C_i near the SiO$_{2}$/4H-SiC(11$\bar{2}$0) interface, 0.7 Å into the amorphous SiO2 from interface 2, bonded to 1 C + 1 O at charge +2, bonded to 1 C + 1 O + 1 Si at charge -2
functional: HSE06 hybrid DFT
remark: one site in one model; this method missed its lab check; includes rebonding
vertical transition level for charge -1 to 0 above the VBM of 4H-SiC: 1.91 eV
lattice relaxation energy following the vertical -1 → 0 transition: 1.20 eV
total mass-weighted displacement, 0/-1: 6.4 amu^½ Å

bare beta-Mo$_{2}$N(001), etch step *Mo + *NH2 + HF(g) → *Mo-F + NH3(g) (HF turning NH2 into NH3; once the site has reacted with 2 HF), 1.44 nm² cell
functional: r²SCAN+rVV10
remark: r2SCAN+rVV10's magnetism here may be an artefact; the surface is metastable, as it has a lower form
Bader charge on the reacting N atom in the transition state: -1.31 e
Bader charge on the reacting F atom in the transition state: -0.76 e
Bader charge on the reacting H atom in the transition state: 0.66 e

exchange reaction SiH$_{2}$I$_{2}$(g) + SiF$_{4}$(g) → SiHFI$_{2}$(g) + SiHF$_{3}$(g)
functional: ωB97X-D3(BJ)
ΔS$_{r}$(T = 298 K, P = 1 bar): 19.4 J/(mol K)
ΔZPE of reaction: 0.6 kJ mol⁻¹

homoepitaxial Ti adatom on Ti(0001) under 1.5% biaxial tensile strain
functional: r²SCAN+rVV10
remark: not checked against measurements
lowest hopping diffusion barrier: 0.252 eV

interstitial Si near the interface of HfO2/SiO2 on Si(001), 1.7 Å into the amorphous SiO2 from interface 2, the first interface of SiO2 with HfO2, bonded to 2 O at charge +2, bonded to 3 O + 1 Si at charge 0
functional: HSE06 hybrid DFT
remark: one site in one model; includes a wider rearrangement of the stack; the defect moves or rebonds away from this site; not converged with the cell's size; this method missed its lab check
effective correlation energy U (negative for negative-U behavior), charge state +1: 0.23 eV

a Ge dangling bond (backed by two Si and one Ge) near the interface of SiO2 on relaxed Si0.75Ge0.25(001), 1.4 Å into the Si0.75Ge0.25 from interface 1, total charge +1, reaction: Ge-H + H on an anion → bare Ge + H2
functional: HSE06 hybrid DFT
remark: one path at one site in one model; this method missed its lab check
reverse barrier: 0.34 eV

amorphous In-Zn oxide (In:Zn = 1:5), O atom (bonded to 4 Zn; 3.09 Å from the defect) at interstitial H (charge -1; as H on metal; nearest metals Zn at 1.6 Å, Zn at 1.7 Å, Zn at 2.9 Å, Zn at 3.2 Å and Zn at 3.2 Å)
functional: r2SCAN meta-GGA
remark: not checked against measurements; a learned potential made the glass; usually not the lowest form at this charge; includes a lasting rearrangement of the glass; without the cell's charged background, about 0.2 eV higher per unit of positive charge; with the core hole its sign may differ
O 1s binding energy shift without final-state effects, relative to the O average in the defect-free film: -0.34 eV
initial-state O 1s core-level shift (CLS) from the same atom's binding energy in the pristine structure: 0.06 eV

amorphous multicomponent oxide with In, Ga and Zn cations in a mole ratio of 1:3:2, O atom (bonded to 1 Ga and 2 Zn; 2.31 Å from the defect) at an O vacancy with one H 2.6 Å away (charge -1; as H on metal; the missing O was bonded to 1 Ga and 3 Zn; the metals nearest to the vacant site are Ga at 1.5 Å, Zn at 1.7 Å, Zn at 1.8 Å, Zn at 3.0 Å and Ga at 3.3 Å)
functional: LAK on r²SCAN geometries
remark: such values missed their lab check; a learned potential made the glass; metals trap two of the electrons, and in HSE06 such forms are almost never as stable as charge +1
¹⁷O quadrupole coupling constant (C_Q): 4.25 MHz

Sn(NMe2)4 adsorbed on Ge(100)-(2×1), with one H on each dimer atom, coverage 0.78 per nm², reacted: SnC8H25N4 (with H from the surface, on Ge)
functional: RPBE-D3//r²SCAN+rVV10
remark: not checked against measurements; other products may be lower
adsorption energy with surface reaction, referenced to the gas-phase molecule (exothermic negative): -1.46 eV

wurtzite ZnO in P63mc, Cd on Zn's site, neutral
functional: HSE06 (partly with r²SCAN force constants) + T-matrix
remark: not checked against measurements
first (lowest) phonon-scattering resonance frequency, from phase shifts, whether sharp or broad: 2.4 THz

pristine monoclinic HfO$_{2}$(001), Xe atom (bonded to 2 F) of intact adsorbed XeF2, coverage 0.95 per nm²
functional: r²SCAN ΔSCF on r²SCAN+rVV10 geometries
remark: not checked against measurements; the surface is metastable, as it has a lower form; at best metastable, as a reacted form is lower
Xe 3d5/2 binding-energy shift excluding final-state relaxation, relative to Xe coordinated to 2 F in gaseous XeF$_{2}$: 0.79 eV

InAl$_{3}$As$_{4}$ in P$\bar{4}$3m, vanadium replacing Al, an ordered alloy
functional: DD-RSH-CAM
minimum V–As interatomic distance in charge state 0: 2.51 Å
V off-site displacement, q = 0: 0.01 Å
minimum V–As interatomic distance in charge state -1: 2.56 Å
V off-site displacement, q = -1: 0.13 Å